DFT results

| compound | space group | theory | result |
|---|---|---|---|
| PtAu2 | P-3m1 | r²SCAN | N(EF) 0.41 per eV per atom |
| FeNi | P6_3/mmc | r²SCAN | unscreened free-carrier plasma energy ħω_p 6.74 eV; lowest unscreened intraband plasma energy over electric-field directions 6.24 eV; lowest plasmon excitation energy 9.77 eV; plasmonic figure of merit −ε′/ε″ at 633 nm 0.33; solar absorptance of an opaque sample 33 %; T_vis of a 10 nm film 21 % |
| Mg2Au3Sn | P4/mmm | r²SCAN | N(EF) 0.24 per eV per atom |
| Ba5P4 | Cmce | r²SCAN+rVV10 | mean Ba Bader volume 28.6 Å³; mean P Bader volume 36.9 Å³ |
| K3AgMg2F9 | C2/m | r²SCAN | conduction-band density-of-states effective mass 10 m0; NC (300 K) 8.1e+20 cm⁻³; energy distance to the next-lowest conduction band with the same spin orientation 4.59 eV; effective mass of holes 7.5 m0; m*_DOS,h 10 m0; hole effective density of states (Nv) at 300 K 8.1e+20 cm⁻³ |
| Sr3Al3N5 | P-1 | r²SCAN | ratio of bulk modulus to shear modulus 1.97; compressional wave velocity 6.67 km s⁻¹; transverse speed of sound 3.67 km s⁻¹; vm 4.09 km s⁻¹; ΘD 498 K; κph,min 1.3 W m-1 K-1 |
| Cu2CdGeSe2S2 | Fmm2 | r²SCAN shifted to the HSE06 gap | refractive index n (λ → ∞) 2.86; electronic dielectric constant 8.20; index of refraction n for 589 nm light 3.22; optical birefringence (λ → ∞) 0.167; birefringence (λ = 589 nm) 0.217; threshold energy for direct absorption of 1 per micrometer 1.26 eV |
| La3GaBr3 | Pm-3m | r²SCAN+rVV10 | elastic modulus c11 125 GPa; elastic modulus c12 10.5 GPa; elastic modulus c44 14.8 GPa |
| V6PdGa | Pm-3 | r²SCAN | B0 157 GPa |
| NaGa3O2F6 | P-3m1 | r²SCAN | 2p-projected electron count per F site in the occupied bands 5.6; centre of gravity of the occupied F 2p states with respect to the top of the valence band -2.91 eV |
| KCdCoCl5 | C2/c | r²SCAN+U+rVV10 | formation energy -1.45 eV per atom |
| ZrCu6Si2 | P4/mmm | r²SCAN | ε2^inter(0.5 eV) 89; ε2^inter(0.75 eV) 56; ε2^inter(1 eV) 37; ε2^inter(1.25 eV) 29; ε2^inter(1.5 eV) 20; ε2^inter(2 eV) 11 |
| LiYb(CN2)2 | Pbcn | r²SCAN | net magnetization 0.12 μ_B/atom |
| IrV3Te8 | C2/m | r²SCAN+rVV10 | 5d-projected electron count per Ir site in the occupied bands 8.1; EF-referenced center of mass of the occupied Ir 5d partial DOS -3.20 eV; 3d-projected electron count per V site in the occupied bands 3.9; EF-referenced center of mass of the occupied V 3d partial DOS -1.68 eV; 5s-projected electron count per Te site in the occupied bands 1.9; EF-referenced center of mass of the occupied Te 5s partial DOS -11.27 eV |
| Cs3CuCl5 | I422 | r²SCAN+U+rVV10 | volume 33.3 Å3/atom |
| PtAgBi | F-43m | r²SCAN | Pt 5d partial density of states at the Fermi level per eV per Pt atom 0.33; Ag 4d partial density of states at the Fermi level per eV per Ag atom 0.076; Bi 6s partial density of states at the Fermi level per eV per Bi atom 0.026; Bi 6p partial density of states at the Fermi level per eV per Bi atom 0.56 |